compound & case & theory & remark & shortest B_ads–Ni_surf bond distance [Å] \\
\hline
B2H6 on clean Ni(111) & non-dissociative adsorption, θ = 1.20 nm⁻² & rev-vdW-DF2 & at best metastable, as a reacted form is lower in r2SCAN+rVV10 & 2.08 \\
BCl3 on unpassivated NiAl(110) & non-dissociative adsorption, θ = 1.08 nm⁻² & vdW-DF2 & - & 2.08 \\
BH3 on unpassivated NiSi(010) in Pnma notation (short axis = b) & non-dissociative adsorption, θ = 0.89 nm⁻² & rev-vdW-DF2 & may include a relaxation of the slab itself; the thin slab distorts; the surface is metastable, as it has a lower form & 2.14 \\